UPtGa (P-62m): theory against experiment

Band gap
- calculated, PBEsol+SOC: 0.00 eV
- calculated, GAM: 0.00 eV
- calculated, HSE: 0.00 eV
- calculated, GGA-PBEsol: 0.00 eV
- calculated, r²SCAN: 0.00 eV
- calculated, DFT-LDA: 0.00 eV
- calculated, SOGGA: 0.00 eV
- calculated, HISS: 0.00 eV
- lab: 0 eV (ZrNiAl type, a metal, no gap)

Lattice constant c
- calculated, GGA-PBEsol: 4.091 Å
- lab: 4.068 Å (Fe2P type)
- lab: 4.065 Å (Fe2P type)

Lattice constant a
- calculated, GGA-PBEsol: 6.898 Å
- lab: 7.063 Å (Fe2P type)

Net moment
- calculated, DFT-LDA: 0.633 μB/atom
- calculated, HSE: 0.724 μB/atom
- calculated, HISS: 0.73 μB/atom
- calculated, GAM: 0.934 μB/atom
- calculated, r²SCAN: 0 μB/atom
- calculated, GGA-PBEsol: 0.678 μB/atom
- calculated, SOGGA: 0.655 μB/atom
- calculated, PBEsol+SOC: 0.56 μB/atom
- lab: 0.4 μB (saturation moment per atom, Fe2P type, polycrystal, 4.2 K, spontaneous moment)